First-principles data

Task: estimate the DFT (r2SCAN) result for a (001) slab of triclinic Er$_3$As$_5$O$_{12}$ in P1.
Answer: surface energy 0.70 J/m²

Task: estimate the DFT (r2SCAN) result for a (10$\bar{1}$1) slab of rhombohedral HgCd$_3$Ta$_4$O$_{14}$ in R$\bar{3}$m.
Answer: surface energy 1.19 J/m²

Q: What does DFT (r2SCAN) give for the (0001) surface of Nd2Ni2S in R-3m?
A: The surface energy is 1.16 J/m².

Task: estimate the DFT (r2SCAN) result for a (150) slab of orthorhombic Pr$_2$NiSn$_6$ in Cmmm (no spin).
Answer: surface energy 0.89 J/m²